Crystal  Space group  Case  Functional  Ionization potential [eV]
Rb2NaIrCl6 (rubidium sodium iridium chloride)  P-3m1, No. 164  (11-20) slab, 14.0 Å slab  HSE06  6.4